| crystal | symmetry | case | method | remark | result | experimental value |
|---|---|---|---|---|---|---|
| rhombohedral Li$_{4}$Mg$_{2}$PbSn | R$\bar{3}$m | ε_[0001] = -3%, uniaxial | PBE | - | mean transverse normal strain 0.119 % | - |
| rock-salt ZrC | Fm$\bar{3}$m | - | PBE | - | single-crystal elastic constant C44 152.0 GPa; Poisson's ratio (Hill) 0.207; longitudinal acoustic velocity (polycrystalline average) 8.176 km s⁻¹; polycrystalline transverse sound velocity 4.968 km s⁻¹; Debye temperature Θ$_{D}$ from the average sound velocity 694.2 K | C44 = 159 GPa (rock salt, single crystal), Poisson's ratio = 0.2 (face-centred cubic), longitudinal speed of sound = 8.24 km/s (298 K), Debye temperature = 649 K (NaCl type, calorimetric) |
| orthorhombic Ti$_{2}$SiGe | Pmmm | - | PBEsol | - | formation enthalpy -0.56 eV per atom | - |
| hexagonal TaWTiN$_{3}$ | P$\bar{6}$2c | - | MACE-MPA-0 (machine-learned potential) | - | polycrystalline transverse sound velocity 2.560 km s⁻¹; Debye temperature Θ$_{D}$ from the average sound velocity 393.6 K | - |
| tetragonal TlAlH$_{4}$ | P4/mmm | - | PBE | doubtful: the gap is so narrow that the bands may be crossed or inverted | computed minimum direct band gap 2.879 eV | - |
| monoclinic WPtTe$_{4}$ | Cm | at p = 3 GPa | PBE+D3(BJ) | - | DOS within ~0.2 eV of E$_{F}$ 0.386 states/eV per atom | - |
| rhombohedral NaAgBrI | R3m | - | PBE0@PBE | - | computed minimum direct band gap 3.813 eV | - |
| cubic TiMoCo$_{4}$ | F$\bar{4}$3m | - | r²SCAN | - | V/N 11.8 Å³ per atom | - |
| AlVC2 | P63mc | - | PBEsol | - | V/N 11.5 Å³ per atom | - |
| hexagonal NaLi$_{2}$CuS$_{2}$ | P$\bar{6}$m2 | - | PBEsol | - | formation enthalpy -0.75 eV per atom | - |
| rhombohedral PtCoOSe | R3m | ε_[11$\bar{2}$0] = +3%, uniaxial | PBE | - | average Fermi velocity 3.095 10⁵ m/s; strain energy per atom 4.069 meV per atom; stress along the uniaxial loading direction (positive for tension) 3.095 GPa | - |
| orthorhombic HfNbTi$_{2}$O$_{8}$ | Pmmm | -1% (001) biaxial strain | PBEsol | - | DOS within ~0.4 eV of E$_{F}$ 0.370 states/eV per atom; strain energy per atom 4.213 meV per atom; average of the two in-plane principal stresses (tension taken as positive) -5.830 GPa | - |
| tetragonal TiNbCN | P4/mmm | - | PBEsol | - | Debye temperature Θ$_{D}$ from the average sound velocity 824.3 K | - |
| orthorhombic CaCO$_{3}$ | Pnma | +2.4% (001) biaxial strain | r²SCAN | - | electron band mass 1.40 m_e | - |
| monoclinic HfZrO$_{4}$ | Pc | -1.5% (001) biaxial strain | GW (G0W0 from PBEsol) | - | computed band gap 5.67 eV | - |
| Cr3CuZn4 | Im-3m | - | PBE | - | magnetic moment per atom 0.00 μB per atom | - |
| rhombohedral YGaAl$_{2}$O$_{6}$ | R32 | +3% (0001) biaxial strain | SevenNet-l3i5 (machine-learned potential) | - | V/N 11.0 Å³ per atom | - |
| cubic AlW$_{3}$ | Fm$\bar{3}$m | - | PW91 | - | V/N 15.8 Å³ per atom | - |
| Rb2TaNbO6 | Fm-3m | - | HSE06@PBE | - | computed minimum direct band gap 3.566 eV | - |
| InGaBP3 | P3m1 | - | PET-OMAD-S (machine-learned potential) | - | V/N 18.7 Å³ per atom | - |
| hexagonal Hf$_{4}$Tl$_{3}$ | P6/mmm | - | PBEsol | - | formation enthalpy 0.09 eV per atom | - |
| B3 BeTe | - | - | PET-OMat-S (machine-learned potential) | - | V/N 22.7 Å³ per atom | - |
| galena (PbS) | Fm$\bar{3}$m | ε_[001] = +1.2%, uniaxial | r²SCAN | - | strain energy per atom 1.548 meV per atom; stress along the uniaxial loading direction (positive for tension) 1.567 GPa | - |
| cubic Ca$_{3}$AsSb | Pm$\bar{3}$m | ε_[110] = +1.2%, uniaxial | PBEsol | without LO-TO splitting | top zone-centre optical mode 317 cm^-1 | - |
| CoPt3Si8 | Cmmm | +3% uniaxial strain along [001] | PBE | doubtful | strain energy per atom 5.054 meV per atom | - |
| In2B2P3Sb | Amm2 | - | PBEsol | - | crystallographic density D$_{x}$ 5.072 g/cm3; mean nearest-neighbour (NN) spacing 2.178 Å; unit-cell parameter a 3.295 Å; b lattice parameter 7.923 Å; c-axis lattice parameter 11.69 Å; mean bond length between the B site and its 4 nearest neighbours 2.099 Å | - |
| rock-salt BaTe | Fm$\bar{3}$m | ε_[001] = +1.2%, uniaxial | HSE06 | - | computed band gap 1.97 eV | - |
| trigonal Pt$_{4}$SSe$_{5}$Te$_{2}$ | P3m1 | - | PBE+D3(BJ) | - | V/N 20.3 Å³ per atom | - |
| trigonal HfSnS$_{2}$Se$_{2}$ | P3m1 | -1.5% (0001) biaxial strain | r2SCAN+rVV10 | - | strain energy per atom 5.739 meV per atom; average of the two in-plane principal stresses (tension taken as positive) -2.526 GPa | - |
| orthorhombic Nb$_{3}$Al$_{5}$ | Pmmm | - | PBE | - | DOS within ~0.2 eV of E$_{F}$ 0.551 states/eV per atom | - |
| tetragonal AgNi | P4/mmm | ε_[001] = -1.2%, uniaxial | PBEsol | - | V/N 13.4 Å³ per atom | - |
| rhombohedral PtCo$_{3}$Si$_{4}$ | R3 | - | GFN1-xTB (tight binding) | - | V/N 12.6 Å³ per atom | - |